Simulation summary

When Sb migration by the vacancy mechanism in Mo3Si (Pm-3n) (on Mo's site, paired with a vacancy of Mo) is calculated with RPBE on r2SCAN geometries (remark: the same calculation in r2SCAN missed its lab check; an upper bound), the activation energy of diffusion at a fixed vacancy concentration is 1.30 eV.
We ran PBEsol on r2SCAN geometries on In substituting for Si (In(Si)) in Si2Ti (Cmcm) (most favorable crystallographically distinct site) (remark: not checked against measurements) and found that its dissolution energy of In with elemental bulk In and Si as reference states is 1.44 eV.